β-niobium subcarbide, shear strain of +2.25% between the [11-20] and [1-100] directions / r²SCAN / DOS within ~0.2 eV of EF: 0.402 states/eV per atom / strain energy per atom: 2.711 meV/atom / shear stress: 2.701 GPa
ordered Ta2.5Nb0.5Si2 [P4/m, tetragonal] / GGA-PBEsol / DOS within ~0.2 eV of EF: 0.594 states/eV per atom